AgPbAs (space group P42/mmc), at 3 GPa
functional: PBEsol
lowest optical phonon at the zone centre (negative if imaginary): -61.60 cm⁻¹

monoclinic Y2TaNO8 (space group Cm)
functional: MACE-MPA-0 (machine-learned potential)
lowest optical phonon at the zone centre (negative if imaginary): -302.5 cm⁻¹

trigonal Al3SbAs2 (space group P3m1)
functional: PET-OMat-S (machine-learned potential)
lowest optical phonon at the zone centre (negative if imaginary): 51.93 cm⁻¹

hexagonal ScB5P6 (space group P-62m)
functional: GFN1-xTB (tight binding)
lowest optical phonon at the zone centre (negative if imaginary): -337.6 cm⁻¹

tetragonal zirconium silicon telluride (ZrSiTe) (space group P4/nmm), (100) in-plane biaxial strain of -0.5%
functional: LDA
lowest optical phonon at the zone centre (negative if imaginary): 90.01 cm⁻¹

tetragonal Hf2SnSiO8 (space group I-4m2), (001) in-plane biaxial strain of -3%
functional: PBE
lowest optical phonon at the zone centre (negative if imaginary): -61.74 cm⁻¹
mean electronic relative permittivity: 4.316
long-wavelength refractive index (mean over directions): 2.078
birefringence (extraordinary less ordinary index): 0.111

trigonal InGa3S4 (space group P3m1)
functional: PET-MAD-S 1.6+D3(BJ) (machine-learned potential)
lowest optical phonon at the zone centre (negative if imaginary): 23.36 cm⁻¹

trigonal Cd2SbBr (space group P3m1)
functional: PET-OMat-S (machine-learned potential)
lowest optical phonon at the zone centre (negative if imaginary): 15.56 cm⁻¹

SnZnO2 (space group P4mm)
functional: SevenNet-0+D3(BJ) (machine-learned potential)
remark: doubtful: it relaxed to a cell whose proportions differ from the given one's by over 8%
lowest optical phonon at the zone centre (negative if imaginary): 128.9 cm⁻¹

tetragonal Mg2CuO2Cl2 (space group I4/mmm)
functional: LDA
remark: doubtful: it relaxed to a cell whose proportions differ from the given one's by over 8%
lowest optical phonon at the zone centre (negative if imaginary): -78.20 cm⁻¹

rhombohedral InGaO3 (space group R3c), (0001) in-plane biaxial strain of +1.6%
functional: PET-MAD-S 1.6 (machine-learned potential)
lowest optical phonon at the zone centre (negative if imaginary): 140.4 cm⁻¹

tetragonal MgHgS2 (space group P-4m2), (001) in-plane biaxial strain of -3.6%
functional: PBEsol
lowest optical phonon at the zone centre (negative if imaginary): 41.86 cm⁻¹

trigonal GeSi5 (space group P3m1)
functional: PET-MAD-S 1.6 (machine-learned potential)
lowest optical phonon at the zone centre (negative if imaginary): 58.06 cm⁻¹

trigonal ZrSi5C3Ge3 (space group P3m1)
functional: SevenNet-0 (machine-learned potential)
lowest optical phonon at the zone centre (negative if imaginary): 32.77 cm⁻¹

trigonal BaSr2O3 (space group P-3m1), uniaxially strained by -2% along [0001]
functional: SevenNet-l3i5 (machine-learned potential)
lowest optical phonon at the zone centre (negative if imaginary): 68.16 cm⁻¹

rhombohedral Li2TaSbO6 (space group R-3)
functional: MACE-MPA-0+D3(BJ) (machine-learned potential)
lowest optical phonon at the zone centre (negative if imaginary): -130.1 cm⁻¹